{"compound": "gaseous AlF3(py)", "system": "name: trifluoro(pyridine)aluminium", "method": "G0W0@ωB97X-D3(BJ)//ωB97X-D3(BJ)", "remark": "not checked against measurements", "binding energy of occupied level 20 counted down from the HOMO, degenerate levels counted once [eV]": 30.9, "binding energy of occupied level 21 counted down from the HOMO, degenerate levels counted once [eV]": 35.2}
{"compound": "gaseous Si(OMe)3(OiPr)", "system": "name: isopropoxytrimethoxysilane", "method": "G0W0@ωB97X-D3(BJ)//ωB97X-D3(BJ)", "remark": "not checked against measurements", "binding energy of occupied level 20 counted down from the HOMO, degenerate levels counted once [eV]": 22.5, "binding energy of occupied level 21 counted down from the HOMO, degenerate levels counted once [eV]": 22.5, "binding energy of occupied level 22 counted down from the HOMO, degenerate levels counted once [eV]": 24.7, "binding energy of occupied level 23 counted down from the HOMO, degenerate levels counted once [eV]": 30.9, "binding energy of occupied level 24 counted down from the HOMO, degenerate levels counted once [eV]": 31.9}
{"compound": "gaseous Al(acac)3", "system": "name: tris(acetylacetonato)aluminium", "method": "G0W0@ωB97X-D3(BJ)//ωB97X-D3(BJ)", "remark": "not checked against measurements", "binding energy of occupied level 20 counted down from the HOMO, degenerate levels counted once [eV]": 18.9, "binding energy of occupied level 21 counted down from the HOMO, degenerate levels counted once [eV]": 19.1, "binding energy of occupied level 22 counted down from the HOMO, degenerate levels counted once [eV]": 22.4, "binding energy of occupied level 23 counted down from the HOMO, degenerate levels counted once [eV]": 23.7, "binding energy of occupied level 24 counted down from the HOMO, degenerate levels counted once [eV]": 24.4, "binding energy of occupied level 25 counted down from the HOMO, degenerate levels counted once [eV]": 31.1}